SnZrO4 [Cmmm] by r2SCAN => formation energy -2.76 eV/atom
Cd2SeS [P3m1] by r2SCAN => volume 27.1 Å³/atom